Simulation summary

C₁₅H₁₂N₂O₃ (No. 4) / r2SCAN+rVV10 / B/G ratio 2.14 / speed of sound (longitudinal) 3.56 km/s / speed of sound (transverse waves) 1.91 km/s / mean sound speed 2.13 km/s / characteristic Debye temperature Θ 296 K / minimum lattice thermal conductivity κ_min 0.89 W m-1 K-1
Eu₃InO (No. 221) / r2SCAN+rVV10 (remark: metallic, and in good metals electrons carry most of the heat) / B/G ratio 2.01 / speed of sound (longitudinal) 3.36 km/s / speed of sound (transverse waves) 1.84 km/s / mean sound speed 2.05 km/s / characteristic Debye temperature Θ 209 K / minimum lattice thermal conductivity κ_min 0.46 W m-1 K-1
Ni₂PdTe₄ (No. 227) / r²SCAN (remark: metallic, and in good metals electrons carry most of the heat) / B/G ratio 3.40 / speed of sound (longitudinal) 3.86 km/s / speed of sound (transverse waves) 1.78 km/s / mean sound speed 2.00 km/s / characteristic Debye temperature Θ 210 K / minimum lattice thermal conductivity κ_min 0.51 W m-1 K-1
Ca₃Ni₄Ge₂ (No. 12) / r²SCAN (remark: metallic, and in good metals electrons carry most of the heat) / B/G ratio 2.31 / speed of sound (longitudinal) 4.90 km/s / speed of sound (transverse waves) 2.57 km/s / mean sound speed 2.87 km/s / characteristic Debye temperature Θ 325 K / minimum lattice thermal conductivity κ_min 0.81 W m-1 K-1
SrGeO3 (P212121) / r²SCAN / B/G ratio 1.99 / speed of sound (longitudinal) 4.62 km/s / speed of sound (transverse waves) 2.54 km/s / mean sound speed 2.83 km/s / characteristic Debye temperature Θ 341 K / minimum lattice thermal conductivity κ_min 0.89 W m-1 K-1
KGaAs₂O₇ (No. 2) / r²SCAN / B/G ratio 1.42 / speed of sound (longitudinal) 5.08 km/s / speed of sound (transverse waves) 3.06 km/s / mean sound speed 3.39 km/s / characteristic Debye temperature Θ 420 K / minimum lattice thermal conductivity κ_min 1.1 W m-1 K-1
Ti6CS2 (C2/m) / r²SCAN (remark: metallic, and in good metals electrons carry most of the heat) / B/G ratio 1.79 / speed of sound (longitudinal) 7.58 km/s / speed of sound (transverse waves) 4.29 km/s / mean sound speed 4.77 km/s / characteristic Debye temperature Θ 592 K / minimum lattice thermal conductivity κ_min 1.6 W m-1 K-1
Cs₃TiF₇ (No. 127) / r²SCAN / B/G ratio 2.39 / speed of sound (longitudinal) 3.04 km/s / speed of sound (transverse waves) 1.58 km/s / mean sound speed 1.77 km/s / characteristic Debye temperature Θ 193 K / minimum lattice thermal conductivity κ_min 0.46 W m-1 K-1
MgCoO₃ (No. 2) / r2SCAN+U / B/G ratio 1.84 / speed of sound (longitudinal) 8.26 km/s / speed of sound (transverse waves) 4.64 km/s / mean sound speed 5.16 km/s / characteristic Debye temperature Θ 729 K / minimum lattice thermal conductivity κ_min 2.2 W m-1 K-1
Cd2ScSbO6 (R3) / r²SCAN / B/G ratio 2.10 / speed of sound (longitudinal) 6.44 km/s / speed of sound (transverse waves) 3.47 km/s / mean sound speed 3.88 km/s / characteristic Debye temperature Θ 501 K / minimum lattice thermal conductivity κ_min 1.4 W m-1 K-1
Gd₄Zr₃O₁₂ (No. 1) / r²SCAN / B/G ratio 2.26 / speed of sound (longitudinal) 6.17 km/s / speed of sound (transverse waves) 3.25 km/s / mean sound speed 3.64 km/s / characteristic Debye temperature Θ 455 K / minimum lattice thermal conductivity κ_min 1.2 W m-1 K-1
Ni2Co(PO4)2 (P21) / r2SCAN+U / B/G ratio 1.93 / speed of sound (longitudinal) 6.55 km/s / speed of sound (transverse waves) 3.63 km/s / mean sound speed 4.04 km/s / characteristic Debye temperature Θ 543 K / minimum lattice thermal conductivity κ_min 1.6 W m-1 K-1
Mg₅Pt₄Au (No. 123) / r²SCAN (remark: metallic, and in good metals electrons carry most of the heat) / B/G ratio 2.20 / speed of sound (longitudinal) 4.19 km/s / speed of sound (transverse waves) 2.23 km/s / mean sound speed 2.49 km/s / characteristic Debye temperature Θ 295 K / minimum lattice thermal conductivity κ_min 0.76 W m-1 K-1
Pd₆Ge₂P (No. 189) / r²SCAN (remark: metallic, and in good metals electrons carry most of the heat) / B/G ratio 3.71 / speed of sound (longitudinal) 4.81 km/s / speed of sound (transverse waves) 2.14 km/s / mean sound speed 2.42 km/s / characteristic Debye temperature Θ 294 K / minimum lattice thermal conductivity κ_min 0.84 W m-1 K-1
C₈H₁₀ClNO₃ (No. 2) / r2SCAN+rVV10 / B/G ratio 2.48 / speed of sound (longitudinal) 4.43 km/s / speed of sound (transverse waves) 2.27 km/s / mean sound speed 2.54 km/s / characteristic Debye temperature Θ 358 K / minimum lattice thermal conductivity κ_min 1.1 W m-1 K-1
Sr2CaPt2 (P4/mbm) / r²SCAN (remark: metallic, and in good metals electrons carry most of the heat) / B/G ratio 1.92 / speed of sound (longitudinal) 3.42 km/s / speed of sound (transverse waves) 1.90 km/s / mean sound speed 2.11 km/s / characteristic Debye temperature Θ 209 K / minimum lattice thermal conductivity κ_min 0.44 W m-1 K-1